Computed values

rVV10 run on NaCd2GaSe3S (Cm) (remark: doubtful: it includes the strain energy of another functional's geometry) finished: energy of mixing from NaCd2GaS4 and NaCd2GaSe4 in the I-42m structure = 1.567 meV/atom